DFT results

Within SG4, monoclinic Au1 Cs2 Cu1 Se2 (C2/m) is found to have an effective mass of electrons of 0.41 m₀.
Within HSEsol+SOC, the (010) face of orthorhombic Ba1 Br1 H1 O1 (Pnma) (slab thickness = 6.5 Å) is found to have a conduction band minimum below the vacuum level of 1.3 eV.